{"formula": "LiNbO3-type MgSiO₃", "observed": "MgSiO3 (perovskite, Pnma): shear modulus 184 GPa (isotropic aggregate value); MgSiO3 (phase not stated): Young's modulus 90 GPa (ceramic)", "xc": "rigid-ion Morse (force field)", "polycrystalline shear modulus in the Voigt-Reuss-Hill approximation [GPa]": 93.37, "VRH-averaged elastic modulus E [GPa]": 243.7, "c11 [GPa]": 423.4, "c12 [GPa]": 174.9, "c13 [GPa]": 97.76, "c33 [GPa]": 323.8}
{"formula": "BaZrSe3", "sg": "Pnma", "xc": "PBEsol", "polycrystalline shear modulus in the Voigt-Reuss-Hill approximation [GPa]": 27.68, "VRH-averaged elastic modulus E [GPa]": 69.76, "Voigt-Reuss-Hill Poisson ratio ν_VRH": 0.260, "polycrystalline longitudinal sound velocity [km/s]": 3.821, "isotropic aggregate VS [km/s]": 2.175}